{"compound": "CuPbAsO4", "space_group": "P-1", "system": "(001) surface, 15.0 Å film", "method": "DFT-HSE06", "calculated band gap Eg [eV]": 2.85}